Computed values

PBEsol gives lead at the tin position in trigonal Hf2SnS3Se3 [P3m1] (substituted fraction x = 1/4) (remark: doubtful: it includes the strain energy of another functional's geometry) a substitution energy of 1.03 eV.
PBEsol predicts that Te substituting for S in Ta2NbIn2S6 [C2] (1 in 18) has a substitution energy of 1.46 eV.
r2SCAN+D3(BJ) gives bismuth at the niobium position in trigonal HfNbTe4 [P-3m1] (substituted fraction x = 1/4) a substitution energy of 1.60 eV.
r2SCAN gives bromine at the selenium position in tetragonal Hf5Se4 [I4/m] (substituted fraction x = 1/12) a substitution energy of 1.37 eV.